Calculated properties

crystal, symmetry, case, measured, functional, surface energy γ [J m-2]
Pt, Fm-3m, "(311) face, film 5.9 angstroms in thickness", Pt (Fm-3m): mean surface energy 2.28 J/m² (solid at melting point), MACE-MPA-0 (machine-learned potential), 1.97
In2AlAs2Sb, I-4m2, "(100) face, film 8.6 angstroms in thickness", -, r2SCAN, 0.55